WC predicts that the point defect Al_Ga in Ga₂PdPtCa (I4̄m2, No. 119) (site fraction 1/10) (remark: doubtful: it includes the strain energy of another functional's geometry) has a ΔE_sub of -0.13 eV.